Computed values

r2SCAN+rVV10, for the best-conducting or the mean polarisation gives GeTeCl2 (P21/m) (remark: above a zero of ε1 at 1.21 eV that is too damped to count) a lowest plasmon energy for the electric field along the most conductive direction or averaged over directions of 4.72 eV.
r2SCAN, for the best-conducting or the mean polarisation gives Sc2HfN3 (Immm) a lowest plasmon energy for the electric field along the most conductive direction or averaged over directions of 2.11 eV.
r2SCAN, for the best-conducting or the mean polarisation predicts that Y4AsS3 (#139) has a lowest plasmon energy for the electric field along the most conductive direction or averaged over directions of 2.31 eV.
r2SCAN, for the best-conducting or the mean polarisation gives Nb3VO8 (P-4m2) (wavelength: 633, thickness: 10) (remark: above a zero of ε1 at 1.05 eV that is too damped to count) a lowest plasmon energy for the electric field along the most conductive direction or averaged over directions of 2.16 eV.
r2SCAN, for the best-conducting or the mean polarisation gives Ta3SiC (Cmcm) (remark: above a zero of ε1 at 1.30 eV that is too damped to count) a lowest plasmon energy for the electric field along the most conductive direction or averaged over directions of 21.51 eV.
r2SCAN, for the best-conducting or the mean polarisation predicts that In2NiBa6 (#14) (wavelength: 633, thickness: 10) (remark: above a zero of ε1 at 0.29 eV that is too damped to count) has a lowest plasmon energy for the electric field along the most conductive direction or averaged over directions of 7.93 eV.
r2SCAN, for the best-conducting or the mean polarisation predicts that Li3BC2 (C2/m) has a lowest plasmon energy for the electric field along the most conductive direction or averaged over directions of 3.05 eV.
r2SCAN, for the best-conducting or the mean polarisation predicts that AsSe (Cmcm) has a lowest plasmon energy for the electric field along the most conductive direction or averaged over directions of 7.38 eV.
r2SCAN, for the best-conducting or the mean polarisation predicts that Bi2GaO5 (C2/c) has a lowest plasmon energy for the electric field along the most conductive direction or averaged over directions of 1.29 eV.
r2SCAN, for the best-conducting or the mean polarisation gives Cu12Al17 (I-43m) (wavelength: 1240, thickness: 10) a lowest plasmon energy for the electric field along the most conductive direction or averaged over directions of 16.75 eV.
r2SCAN, for the best-conducting or the mean polarisation gives Nb4N5 (#87) (remark: above a zero of ε1 at 2.67 eV that is too damped to count) a lowest plasmon energy for the electric field along the most conductive direction or averaged over directions of 15.46 eV.
r2SCAN, for the best-conducting or the mean polarisation gives Bi3Ag4 (#71) a lowest plasmon energy for the electric field along the most conductive direction or averaged over directions of 10.84 eV.
r2SCAN+rVV10, for the best-conducting or the mean polarisation predicts that Sc2OS (#194) (remark: above a zero of ε1 at 0.17 eV that is too damped to count) has a lowest plasmon energy for the electric field along the most conductive direction or averaged over directions of 3.06 eV.
r2SCAN, for the best-conducting or the mean polarisation predicts that Mo3O7F2 (#5) has a lowest plasmon energy for the electric field along the most conductive direction or averaged over directions of 2.00 eV.
r2SCAN, for the best-conducting or the mean polarisation predicts that Na2Zn9Al8 (P63/mmc) has a lowest plasmon energy for the electric field along the most conductive direction or averaged over directions of 13.99 eV.
r2SCAN, for the best-conducting or the mean polarisation gives Hf2LuCaN4 (#74) a lowest plasmon energy for the electric field along the most conductive direction or averaged over directions of 1.87 eV.